Compound	Space group	System	Method	Remark	Result
(101̄0)-oriented V₂GaC MAX phase surface	-	10.0 Å thick	DFT (PBEsol)	-	calculated VBM–CBM gap 0.0 eV
IrNi5	P-62m	-	BEEF-vdW	-	density of electronic states g(E) within roughly 0.4 eV on either side of the Fermi level 1.464 states/eV per atom; spin polarization ratio near the Fermi energy -49.99 %; largest local magnetic moment (spin contribution) 0.806 μ_B
Cs₃Rb₂I₅	-	(100) film, ~8 Å thick ({211} of the parent cubic lattice), outermost Cs replaced by Na	DFT-LDA	-	ionization potential (IP) 6.0 eV
(1 0 0)-oriented tetragonal FeCoPt₄Ni₂ surface	No. 139	7.6 Å thick	MACE-MPA-0 (machine-learned potential)	-	surface energy per unit area 2.0 J/m²
monoclinic Mn₃Fe₆CoNi₅	No. 8	-	DFT (PBEsol)	doubtful	density of electronic states g(E) within roughly 0.4 eV on either side of the Fermi level 1.327 states/eV per atom; spin polarization ratio near the Fermi energy -17.29 %; largest local magnetic moment (spin contribution) 1.572 μ_B; mixing energy relative to MnFe₂Co₂ and MnFe₂Ni₂ in the R3̄m structure -2.307 meV/atom
Zr6RhAl2	P-62m	neutral Al vacancy, 27-atom cell	r2SCAN meta-GGA	-	density of electronic states g(E) within roughly 0.4 eV on either side of the Fermi level 1.028 states/eV per atom
rhombohedral Ba₃Ti₄O₉	No. 166	cesium incorporated on the barium sublattice (12-fold site), 1 of 6 replaced	DFT-LDA	doubtful: it includes the strain energy of another functional's geometry	ΔE_sub 2.0 eV
In3Ga2As2Sb3	I-4m2	(100) surface, 4.4 Å film	r2SCAN+rVV10	-	surface energy per unit area 0.5 J/m²